Simulation summary

the aqueous equilibrium [Hf(C2H3O2)(OH)3(H2O)2] ⇌ [Hf(C2H3O2)(OH)4(H2O)]⁻ + H⁺, ligand, in any protonation state: acetate by PBE0-D3(BJ)/SMD//B3LYP-D4 with no outer waters and a literature proton hydration energy (remark: the same calculation in ωB97M-V/SMD missed its lab check; the method's mean absolute error on like measurements is 4.1 log units) → dissociation constant (pKa, 25 °C) 8.9
the aqueous equilibrium [Co(SO4)(H2O)5] ⇌ [Co(SO4)(OH)(H2O)4]⁻ + H⁺, ligand, in any protonation state: sulfate by ωB97M-V/SMD//B3LYP-D4 with no outer waters and a literature proton hydration energy (remark: this method missed its lab check; the method's mean absolute error on like measurements is 4.1 log units) → dissociation constant (pKa, 25 °C) 10.7, standard-state reaction Gibbs free energy (25 °C) 60.8 kJ mol⁻¹
dissociation of aqueous [MoO₂(C₆H₇O₇)(OH)] into H⁺ and [MoO₂(C₆H₆O₇)(OH)]⁻, ligand, in any protonation state: citrate by PBE0-D3(BJ)/SMD//B3LYP-D4 with 12 explicit outer waters (remark: the same calculation in ωB97M-V/SMD missed its lab check; the method's mean absolute error on like measurements is 2.2 log units) → dissociation constant (pKa, 25 °C) -0.5
solution-phase equilibrium [Zn(H₃SiO₄)(H₂O)₅]⁺ ⇄ [Zn(H₃SiO₄)(OH)(H₂O)₄] + H⁺ (solvent: water), ligand, in any protonation state: silicate by ωB97M-V/C-PCM//B3LYP-D4 with no outer waters and a literature proton hydration energy (remark: the same calculation in ωB97M-V/SMD missed its lab check) → dissociation constant (pKa, 25 °C) 8.8
dissociation of aqueous [MoO₂(C₆H₅O₂)(OH)(H₂O)] into H⁺ and [MoO₂(C₆H₄O₂)(OH)(H₂O)]⁻, ligand, in any protonation state: catecholate by ωB97M-V/SMD//B3LYP-D4 with no outer waters and a literature proton hydration energy (remark: this method missed its lab check; the method's mean absolute error on like measurements is 4.1 log units) → dissociation constant (pKa, 25 °C) -1.8, standard-state reaction Gibbs free energy (25 °C) -10.0 kJ mol⁻¹
aqueous-phase reaction H₂S = HS⁻ + H⁺, ligand, in any protonation state: sulfide by ωB97M-V/C-PCM//B3LYP-D4 with no outer waters and a literature proton hydration energy (remark: the same calculation in ωB97M-V/SMD missed its lab check) → dissociation constant (pKa, 25 °C) 9.5
the aqueous equilibrium [Fe(C6H5N3)(H2O)5]³⁺ ⇌ [Fe(C6H5N3)(OH)(H2O)4]²⁺ + H⁺, ligand, in any protonation state: benzotriazole by ωB97M-V/SMD//B3LYP-D4 with no outer waters and a literature proton hydration energy (remark: this method missed its lab check; the method's mean absolute error on like measurements is 4.1 log units) → dissociation constant (pKa, 25 °C) -8.4, standard-state reaction Gibbs free energy (25 °C) -48.1 kJ mol⁻¹
acid dissociation [Fe(NH₃)₃(H₂O)₃]²⁺ ⇌ [Fe(NH₃)₃(OH)(H₂O)]⁺ + H₂O + H⁺ in water by r2SCAN-D4/SMD//B3LYP-D4 with no outer waters and a literature proton hydration energy (remark: the same calculation in ωB97M-V/SMD missed its lab check; the method's mean absolute error on like measurements is 4.0 log units) → dissociation constant (pKa, 25 °C) 8.8
H⁺ dissociation from aqueous [Zr(OH)₅(H₂O)]⁻ to form [Zr(OH)₆]²⁻ by PBE0-D3(BJ)/SMD//B3LYP-D4 with 12 explicit outer waters (remark: the same calculation in ωB97M-V/SMD missed its lab check; the method's mean absolute error on like measurements is 2.2 log units) → dissociation constant (pKa, 25 °C) 9.2
solution-phase equilibrium [Mg(H₂PO₄)(H₂O)₅]⁺ ⇄ [Mg(HPO₄)(H₂O)₅] + H⁺ (solvent: water), ligand, in any protonation state: phosphate by r2SCAN-D4/SMD//B3LYP-D4 with no outer waters and a literature proton hydration energy (remark: the same calculation in ωB97M-V/SMD missed its lab check; the method's mean absolute error on like measurements is 4.0 log units) → dissociation constant (pKa, 25 °C) 5.2
aqueous equilibrium [LaCl(H2O)7]²⁺ + H2O ⇌ [LaCl(OH)(H2O)7]⁺ + H⁺ by ωB97M-V/SMD//B3LYP-D4 with no outer waters and a literature proton hydration energy (remark: this method missed its lab check; the method's mean absolute error on like measurements is 4.1 log units) → dissociation constant (pKa, 25 °C) 12.5, standard-state reaction Gibbs free energy (25 °C) 71.5 kJ mol⁻¹
the aqueous equilibrium [Zn(C3H3O4)(H2O)5]⁺ ⇌ [Zn(C3H2O4)(H2O)4] + H2O + H⁺, ligand, in any protonation state: malonate by r2SCAN-D4/SMD//B3LYP-D4 with no outer waters and a literature proton hydration energy (remark: the same calculation in ωB97M-V/SMD missed its lab check; the method's mean absolute error on like measurements is 4.0 log units) → dissociation constant (pKa, 25 °C) 1.3
H⁺ dissociation from aqueous [MoO₃F(H₂O)]⁻ to form [MoO₃F(OH)]²⁻ by ωB97M-V/C-PCM//B3LYP-D4 with no outer waters and a literature proton hydration energy (remark: the same calculation in ωB97M-V/SMD missed its lab check) → dissociation constant (pKa, 25 °C) 12.4
ionization of [Ga(C₂H₄NO₂)(H₂O)₄]²⁺ in water to H⁺ and the conjugate base [Ga(C₂H₄NO₂)(OH)(H₂O)₃]⁺, ligand, in any protonation state: glycinate by ωB97M-V/C-PCM//B3LYP-D4 with no outer waters and a literature proton hydration energy (remark: the same calculation in ωB97M-V/SMD missed its lab check) → dissociation constant (pKa, 25 °C) -8.7
H⁺ release from [Ga(C₃H₄N₂)(H₂O)₅]³⁺ to form [Ga(C₃H₄N₂)(OH)(H₂O)₄]²⁺ in aqueous solution, ligand, in any protonation state: imidazole by r2SCAN-D4/SMD//B3LYP-D4 with no outer waters and a literature proton hydration energy (remark: the same calculation in ωB97M-V/SMD missed its lab check; the method's mean absolute error on like measurements is 4.0 log units) → dissociation constant (pKa, 25 °C) -2.7
aqueous H⁺ dissociation ([FeF₂(H₂O)₄] = [FeF₂(OH)(H₂O)]⁻ + 2 H₂O + H⁺) by r2SCAN-D4/SMD//B3LYP-D4 with no outer waters and a literature proton hydration energy (remark: the same calculation in ωB97M-V/SMD missed its lab check; the method's mean absolute error on like measurements is 4.0 log units) → dissociation constant (pKa, 25 °C) 14.6
ionization of [Ru(HO₂)(H₂O)₅]²⁺ in water to H⁺ and the conjugate base [Ru(HO₂)(OH)(H₂O)₄]⁺, ligand, in any protonation state: peroxide by ωB97M-V/SMD//B3LYP-D4 with 12 explicit outer waters (remark: this method missed its lab check; the method's mean absolute error on like measurements is 1.6 log units) → dissociation constant (pKa, 25 °C) 4.8, standard-state reaction Gibbs free energy (25 °C) 27.3 kJ mol⁻¹
ionization of [Co(C₂H₃N₃)(H₂O)₅]²⁺ in water to H⁺ and the conjugate base [Co(C₂H₂N₃)(H₂O)₅]⁺, ligand, in any protonation state: 1,2,4-triazole by PBE0-D3(BJ)/SMD//B3LYP-D4 with 12 explicit outer waters (remark: the same calculation in ωB97M-V/SMD missed its lab check; the method's mean absolute error on like measurements is 2.2 log units) → dissociation constant (pKa, 25 °C) 4.3
aqueous-phase reaction C₂H₃N₃ = C₂H₂N₃⁻ + H⁺, ligand, in any protonation state: 1,2,4-triazole by ωB97M-V/C-PCM//B3LYP-D4 with no outer waters and a literature proton hydration energy (remark: the same calculation in ωB97M-V/SMD missed its lab check) → dissociation constant (pKa, 25 °C) 13.1
the aqueous equilibrium C4H4O4 ⇌ C4H3O4⁻ + H⁺, ligand, in any protonation state: maleate by ωB97M-V/SMD//B3LYP-D4 with 12 explicit outer waters (remark: the method's mean absolute error on like measurements is 1.1 log units) → dissociation constant (pKa, 25 °C) 1.9, standard-state reaction Gibbs free energy (25 °C) 10.7 kJ mol⁻¹
aqueous equilibrium H2P2O7²⁻ ⇌ HP2O7³⁻ + H⁺, ligand, in any protonation state: pyrophosphate by PBE0-D3(BJ)/SMD//B3LYP-D4 with no outer waters and a literature proton hydration energy (remark: the same calculation in ωB97M-V/SMD missed its lab check; the method's mean absolute error on like measurements is 3.8 log units) → dissociation constant (pKa, 25 °C) 12.8
H⁺ dissociation from aqueous [NbOF(OH)₃(H₂O)]⁻ to form [NbOF(OH)₄]²⁻ by ωB97M-V/SMD//B3LYP-D4 with 12 explicit outer waters plus a DLPNO-CCSD(T) correction found without them (remark: the same calculation in ωB97M-V/SMD missed its lab check; the method's mean absolute error on like measurements is 1.9 log units) → dissociation constant (pKa, 25 °C) 8.4
solution-phase equilibrium [Sr(OH)(H₂O)₇]⁺ ⇄ [Sr(OH)₂(H₂O)₆] + H⁺ (solvent: water) by ωB97M-V/SMD//B3LYP-D4 with no outer waters and a literature proton hydration energy (remark: this method missed its lab check; the method's mean absolute error on like measurements is 4.1 log units) → dissociation constant (pKa, 25 °C) 15.7, standard-state reaction Gibbs free energy (25 °C) 89.6 kJ mol⁻¹
dissociation of aqueous [Al(C₂H₅O₇P₂)(H₂O)₄] into H⁺ and [Al(C₂H₅O₇P₂)(OH)(H₂O)₃]⁻, ligand, in any protonation state: 1-hydroxyethane-1,1-diphosphonate by DLPNO-CCSD(T)/CBS//B3LYP-D4 plus ωB97M-V/SMD solvation with no outer waters and a literature proton hydration energy (remark: the same calculation in ωB97M-V/SMD missed its lab check; the method's mean absolute error on like measurements is 4.4 log units) → dissociation constant (pKa, 25 °C) 5.0